Simulation summary

SevenNet-l3i5 (machine-learned potential) gives WRe2V3P6 in P-31m a polycrystalline transverse sound velocity of 2.995 km/s and an elastic-constant Debye temperature TD of 420.4 K.

DFT-PBEsol predicts that Y4ScInSb6 in Cm (remark: without LO-TO splitting) has a maximum zone-center phonon frequency (no LO-TO splitting) of 210 cm^-1.

rVV10 predicts that ordered SnS1.5Te0.5 in Pm has a formation energy per atom of -0.35 eV/atom.

rVV10 predicts that InGeCrF6 in P3 (+1.5% uniaxial strain along [11-20], other dimensions held) has an average nearest-neighbour interatomic distance of 2.012 angstrom.

SOGGA gives B2 InPd (+1.5% uniaxial strain along [111]) a lowest zone-center optical phonon frequency (negative if imaginary) of 138.4 cm^-1.

DFT-PBEsol gives ordered AlP0.5As0.5 in P-4m2 (at 4 GPa) a volume per atom of 20.7 Å³ per atom.

MS2 gives RbScTe2 in P63/mmc (+0.8% biaxial strain in the (0001) plane) a theoretical min. direct gap of 1.806 eV.

DFT-PBEsol gives FeAu3 in Pmmn a volume per atom of 15.9 Å³ per atom.

LDA+U gives PdV2SrSe8 in P-3 a volume per atom of 22.9 Å³ per atom.

DFT-PBEsol gives pyrite-type magnesium dioxide (+3% uniaxial strain along [001], other dimensions held) (remark: without LO-TO splitting) a maximum zone-center phonon frequency (no LO-TO splitting) of 889 cm^-1.

PET-MAD-S 1.6 (machine-learned potential) gives Cu2GaScO4 in P-3m1 (1 + 1 superlattice) a volume per atom of 11.8 Å³ per atom.

DFT-PBEsol gives ordered Cs0.5Rb0.5I in P-6m2 a static k value of 5.4.

DFT-PBEsol predicts that Cr4MnCaSe8 in F-43m (+1% uniaxial strain along [111]) (remark: without LO-TO splitting) has a maximum zone-center phonon frequency (no LO-TO splitting) of 288 cm^-1.

DFT (r2SCAN) gives ordered Mg0.8Zn0.2Se in R3m (+3% uniaxial strain along [1-100], other dimensions held) an energy relative to the unstrained structure of 5.815 meV atom⁻¹ and a uniaxial tensile stress (negative in compression) of 2.393 GPa.

HSE12s predicts that Rh2LaBaGe2 in P4mm (remark: doubtful: it relaxed to a cell whose proportions differ from the given one's by over 8%) has a theoretical electronic band gap of 0.00 eV.

DFT-PBEsol predicts that ordered Hg0.75Zn0.25Te in Amm2 (at 2 GPa) has a volume per atom of 31.5 Å³ per atom.

DFT (r2SCAN) predicts that Ga5As3Se3 in Pmm2 (on the lattice of Ga5P3Se3) has an average nearest-neighbour interatomic distance of 2.375 angstrom and a ⟨d⟩ from the As site to its 4 NNs of 2.398 angstrom.

DFT (r2SCAN) gives AgBC4P3N in R3m a volume per atom of 24.8 Å³ per atom.

DFT-PBEsol gives Li2HgSiSe4 in I-4 a me* of 0.25 m_e.

DFT (r2SCAN) predicts that Au4Ta in C2/m has a theoretical electronic band gap of 0.00 eV.

DFT-PBEsol predicts that SrBaCsFrF6 in F-43m has a mean high-frequency relative permittivity of 2.333, a zero-frequency electronic refractive index (directional average) of 1.528 and a refractive index difference ne − no of 0.000.

hybrid DFT (HSE06) gives Zn2AgCa in R3m a theoretical electronic band gap of 0.00 eV.

SevenNet-0+D3(BJ) (machine-learned potential) predicts that Sr4SbTe2Cl in I4/mmm (-2.4% biaxial strain in the (100) plane) has an energy relative to the unstrained structure of 10.49 meV atom⁻¹ and an average in-plane stress (tensile positive) of -2.103 GPa.

hybrid DFT (HSE06) predicts that BiTiLaO6 in P312 has a lowest zone-center optical phonon frequency (negative if imaginary) of 81.51 cm^-1.